Simulation summary

We ran r²SCAN on Ca on Al's site next to Ti on Al's site in wurtzite AlN (space group P63mc) (in its lowest form at each charge) (remark: not checked against measurements) and found that its P_min (q = -1, EF at VBM), lowest principal value of the elastic dipole tensor Pij (P > 0 for expansion) is 10.6 eV, its middle principal elastic dipole moment at charge -1, Fermi level at VBM (sign convention: positive expands the crystal) is 29.8 eV and its elastic dipole tensor, max. principal value (q = -1, EF at VBM, > 0 for expansion) is 30.0 eV. We ran r²SCAN on r²SCAN+rVV10 geometries on a surface O atom (bonded to 2 Hf, and to Ti of the adsorbate; 0.3 Å below the adsorbate-free surface's top heavy atom) beside intact adsorbed TiCl4 on bare monoclinic HfO2(001) (coverage 0.95 per nm²) (remark: the surface is metastable, as it has a lower form; at best metastable, as a reacted form is lower) and found that its Q_Bader of O (ground state) is -1.15 e and its O Bader charge (core-hole state, incl. hole charge) is -0.74 e. We ran LDA + Kubo-Greenwood on PBEsol geometries on random substitution of tungsten by fluorine in W (space group #229) (12.0 per 100 lattice sites, atoms at rest, averaged over directions) (remark: spin-orbit coupling, which is left out, would probably raise it; the lattice partly rebuilt itself on relaxing) and found that its ρ0 is 106 μΩ·cm and its specific residual resistivity of the defects ρ0/c is 8.8 μΩ cm per % of sites. When the reaction Ni(iPr-dad)2* → Ni(iPr-dad)* + iPr-dad* on Al-terminated NiAl(100) (iPr-dad: 1,4-diisopropyl-1,4-diazabutadiene) is calculated with rev-vdW-DF2 (remark: this method missed its lab check; the path may rise further; only an estimate, as no saddle converged), the energy barrier for the surface reaction from the adsorbed initial state is 0.09 eV and the ETS relative to the gas-phase reactant is -2.55 eV. We ran r²SCAN+rVV10 with HSE06 band edges on interstitial Fe in MgZnSe2 (space group P-4m2) (an ordered alloy) (remark: a lower state may be missing) and found that its lowest stable charge state is 0.00 e. When the B_{Si}–Mg_{Si} pair in 4H-SiC (4H polytype, charge -1, spin 1, on the quasi-cubic site of Si and the quasi-cubic site of Si, about C1 symmetry, nucleus: B with 4 C at 1.67 to 1.78 Å, part of the defect, 1.67 Å from the atom with the most spin) is calculated with HSE (remark: the ground state is unsure; in a test radical the isotropic part was over 25% off the all-electron value), the ¹¹B isotropic HFCC is -10.7 MHz and the dipolar hyperfine coupling T of ¹¹B (A∥ = a_iso + 2T) is 0.90 MHz. We ran optB88-vdW//rev-vdW-DF2 on SiH₃SiH₂ on O-precovered Ru(101̄5) (8.9 O/nm²) (1.35 nm² cell) (remark: the same calculation in rev-vdW-DF2 missed its lab check on clean surfaces; the layer rearranges into a higher form than its reference, and a lower one may exist; an adsorbate has partly split; an adsorbed state may be short-lived; the search may have missed a lower arrangement of the layer) and found that its formation energy referenced to gas-phase SiH₄ and H₂ is -1.81 eV and its change in adsorbate binding energy from the clean surface (positive = weakened, negative = strengthened) is 1.92 eV. When the aqueous cleavage of the Si-Cl bond of Si(SiH3)3-Cl (a cluster model of silicon after a halogen's etch) by acid hydrolysis with H3O⁺ (1 further explicit water, etchant at 1 mol/L, direct path with no adduct) is calculated with ωB97M-V/SMD//B3LYP-D4 (remark: this method missed its lab check; no saddle was found, so a constrained structure stands in for it; with so few waters the separated reactants lie too high, so the etchant seems too reactive), the electronic energy of the transition state relative to the separated reactants (Si-O forms and Si-Cl breaks) is 65.5 kJ/mol. When Be_{B} in TiB₂ (space group #191) (rich limits set by the pure elements or spontaneous vacancies, ignoring other compounds) is calculated with r²SCAN (remark: not checked against measurements; may not be converged with the cell's size), the dissolution energy of Be from bulk Be (Ti-rich) is -0.38 eV and the dissolution energy of Be from bulk Be (B-rich) is 1.31 eV. We ran r²SCAN on PBEsol geometries on random substitution of aluminum by magnesium in IrAl (space group #221) (11.8 per 100 lattice sites, or 24% of the Al sites) and found that its N(EF) is 0.12 states/(eV atom). We ran ωB97M-V/SMD//B3LYP-D4 on the aqueous cleavage of the Si-H bond of SiH(GeH3)(OH)-H (a cluster model of SiGe) by water (3 further explicit waters, in pure water, associative path) (remark: this method missed its lab check) and found that its Gibbs free energy of activation ΔG‡ at 25 °C for the greatest climb from the reactants or any previously reached minimum is 108.2 kJ/mol and its log₁₀(k_TST/s⁻¹) per bond (pure H₂O, 25 °C) is -6.2. When one N2 molecule in amorphous-phase La₂Si₂O₇ (at one cell's bottleneck, centred 1.9 Å from the nearest atom of the undisturbed glass, closest contact N to O 2.39 Å, at the transition state) is calculated with r²SCAN+rVV10 (remark: a learned potential made the glass; bonds of the glass change; what the saddle joins is unconfirmed; a lower path may be missing; the top is approximate, as no saddle converged), the q_Bader(molecule) is -0.15 e, the molecular bond length is 1.123 Å, the largest shift in position of a host atom is 0.88 Å, the strain energy of the glass network is 0.86 eV and the locked-in strain energy following removal of the guest species is 0.03 eV. We ran rev-vdW-DF2 on N(CH3)2 adsorbed on Al-terminated Al3Ti(110) precovered with 8.6 C per nm² (1.4 nm² cell) (remark: the surface itself rearranges; the layer rearranges into a lower form than its reference; the layer has a lower arrangement that the search missed; may include a further rebuilding of the surface) and found that its minimum bond length from adsorbed-species nitrogen to surface aluminum is 2.01 Å, its C-H bond length of the adsorbed species is 1.10 Å and its longest C–N bond in the adsorbed species is 1.49 Å. We ran r²SCAN+rVV10 on the reaction O-GaMe2* + H2O → O-GaMe(OH)* + CH4 (co-reactant's ligand exchange; following O-H* + GaMe3 → O-GaMe2* + CH4; the grafted Ga is bonded to one O and one OH of the surface) on α-Al₂O₃(0001) hydroxylated to 15.3 bridging OH/nm² (1.37 nm² cell) (remark: not checked against measurements) and found that its reaction energy from separated reactants to separated products is -0.82 eV, its energy of the separated products relative to the separated reactants for the best site identified is -1.19 eV, its reaction energy ΔE from non-interacting reactants to adsorbed products, desorption not included is -1.06 eV and its gaseous product desorption energy is 0.24 eV. We ran r²SCAN+rVV10 on tetragonal SrTiO₃(001) with SrO termination, initially bare, after uptake of 5.0 HCl/nm² (1.21 nm² cell) (remark: a rebuilt layer, which a real surface needn't reach; from a provisional projection) and found that its ⟨ICOHP⟩ of intact Sr–O back bonds before modification (lifted surface Sr bearing 4 added Cl) is -0.74 eV and its mean post-modification ICOHP of the unbroken back bonds to oxygen for a lifted surface strontium atom bonded to 4 of the added chlorine atoms is -1.14 eV. We ran transition-state theory on RPBE with r²SCAN+rVV10's prefactor on P_1 on Re(0001) (remark: the same calculation in r2SCAN+rVV10 missed its lab check on barriers) and found that its jump rate per path along the easiest diffusion direction at 25 °C is 2e+09 s⁻¹, its jump rate per path along the easiest diffusion direction at 100 °C is 9.3e+09 s⁻¹, its jump rate per path along the easiest diffusion direction at 250 °C is 5.4e+10 s⁻¹ and its jump rate per path along the easiest diffusion direction at 400 °C is 1.4e+11 s⁻¹. When a C atom (bonded to H, 2 C and Ru; C-C 1.42 to 1.44 Å, C-Ru 2.24 Å; one of 5 alike) of intact adsorbed RuCp2 on adsorbate-free Ir(111) (coverage 0.98 per nm²) is calculated with r²SCAN ΔSCF on r²SCAN+rVV10 geometries (remark: its lab check passed, but had no case like this; partly dissociated, with a bond stretched by over 18%; at best metastable, as a reacted form is lower; a charge-transfer final state, so the main line may lie higher), the C 1s BE (vs. EF, one-point calibration to experiment) is 284.56 eV. When the reaction H2O(g) → O(surface) + H2(g) on O/H-Ge(111) (one H atop every surface Ge, 0.8 O per nm²) (1.25 nm² cell) is calculated with rev-vdW-DF2//r²SCAN+rVV10 (remark: r2SCAN+rVV10 missed its lab check on metals), the mean energy of reaction for building up this coverage from zero is -0.06 eV. When Er on As's site in As2Se3 (space group C2/m) (on the 4i site with 6 Se neighbours at a mean 2.68 Å) is calculated with r²SCAN+rVV10, the d_min(Er–Se), q = 0 is 2.78 Å and the off-centre displacement of the Er atom at charge 0 is 0.18 Å. When an O atom (bonded to 1 In and 2 Ga; 3.83 Å from the defect) at an O vacancy (charge +2; the missing O was bonded to 1 In and 3 Ga; nearest metals Ga at 2.2 Å, Ga at 2.3 Å, Ga at 2.3 Å, In at 2.7 Å and Ga at 3.0 Å) in amorphous In-Ga-O with In:Ga = 1:1 is calculated with r²SCAN (remark: such values missed their lab check; a learned potential made the glass; the sign means little, as η is near 1), the ¹⁷O NMR quadrupolar coupling parameter C_Q is 4.78 MHz and the quadrupolar asymmetry parameter ηQ is 0.90. We ran r²SCAN+rVV10 on an S atom (in SH; bonded to H, and to Ga of the surface; accepting an H bond from O) of the adsorbed product of the step OH* + H2S → SH* + H2O on hydroxylated β-Ga2O3(010), with 5.8 terminal OH and 5.8 bridging OH per nm² (coverage 0.73 per nm²) (remark: the product may have lower forms) and found that its d_S-H is 1.35 Å, its sulfur–gallium bond distance to the surface is 2.28 Å, its length of the hydrogen bond accepted from oxygen, measured between H and the acceptor is 2.33 Å and its vertical position with respect to the top non-H surface atom prior to adsorption is 0.2 Å. When a Zn atom (bonded to 5 O; 3.34 Å from the defect) at an O vacancy (charge 0; the missing O was bonded to 3 In; nearest metals In at 1.7 Å, In at 2.3 Å, In at 2.5 Å, In at 3.0 Å and In at 3.2 Å) in amorphous In-Zn-O with In:Zn = 2:1 is calculated with HSE06 on r²SCAN geometries (remark: such values missed their lab check; a learned potential made the glass; the structure isn't a minimum in HSE06; the sign means little, as η is near 1), the ⁶⁷Zn quadrupole coupling constant (C_Q) is -20.4 MHz. We ran r²SCAN on interstitial In near the interface of amorphous SiO2 on amorphous InGaZnO4 (model 2) (5.1 Å into the amorphous InGaZnO4 from interface 1, bonded to 5 O at charge +3, Fermi level at the VBM of amorphous InGaZnO4, against tetragonal In) (remark: one site in one model; includes a wider rearrangement of the stack; the defect moves or rebonds away from this site; not converged with the cell's size; an unsure charge correction; not checked against measurements) and found that its formation energy for a defect charge of +3 is -4.80 eV. When the WC (415̄1) twin is calculated with PBEsol + spin-orbit coupling + Landauer transport (remark: the same calculation in r2SCAN missed its lab check on pure metals' clean boundaries), the area-normalized resistance is 13.4 fΩ m², the average reflection probability R is 78.6 % and the Landauer G/A is 0.05852 ×10¹⁵ S/m².